Simulation summary

Task: estimate the r²SCAN+U shifted to the HSE06 gap result for CuNiP2O7 (P-1).
Answer: absorption threshold for vertical transitions at α = 1 μm⁻¹ 3.97 eV, calculated optical absorption onset relative to E_g 0.04 eV, absorption threshold for vertical transitions at α = 10 μm⁻¹ 4.22 eV, α_dir(589 nm) 0.00 per μm and photovoltaic efficiency limit of a 0.5 μm film from direct optical transitions 0.0 %

Task: estimate the r²SCAN result for Mg2Pd3Ag (P-3m1).
Answer: ħω_p (intraband, unscreened) 5.46 eV, minimum unscreened plasma energy over polarizations 4.86 eV, LSPR quality factor −ε′/ε″ (λ = 633 nm) 0.61, solar absorptance of an opaque sample 31 %, luminous transmittance of a 10 nm thick film 33 % and hyperbolic spectral bandwidth Δ(ħω) 0.00 eV

Task: estimate the r²SCAN shifted to the HSE06 gap+SOC result for SrBeTh2N4 (Cmcm).
Answer: refractive index n_a at 589 nm 2.73, b-axis refractive index at 589 nm 2.64 and real part of the refractive index for E ∥ c at 589 nm 2.59

Task: estimate the r²SCAN result for BaCuZn (#194).
Answer: electric field gradient V_zz at Ba -6.68 ×10²¹ V/m², η_Q(Ba) 0.00, size of the Ba NMR quadrupolar coupling C_Q 38.1 MHz, highest ν_NQR(Ba) 19.1 MHz, electric field gradient V_zz at Cu 4.15 ×10²¹ V/m² and η_Q(Cu) 0.00

Task: estimate the r²SCAN+rVV10 result for BaSrBiF2 (#107).
Answer: shortest Sr–F bond length 2.47 angstrom, shortest Ba–F bond length 2.62 angstrom and shortest Sr–Bi bond length 3.64 angstrom

Task: estimate the r²SCAN result for Ba6Zn2N (#14).
Answer: Ba 5d partial density of states at the Fermi level per eV per Ba atom 0.42, Zn 3d partial density of states at the Fermi level per eV per Zn atom 0.002 and N 2p partial density of states at the Fermi level per eV per N atom 0.061

Task: estimate the r²SCAN+rVV10 result for Sr3Ni2Cu2Sb4 (#164).
Answer: density of states at the Fermi level 0.49 per eV per atom

Task: estimate the r²SCAN shifted to the HSE06 gap result for Cs2BaTa2O7 (#139).
Answer: n_⊥c (λ = 589 nm) 2.03 and real part of the refractive index for E ∥ c at 589 nm 2.07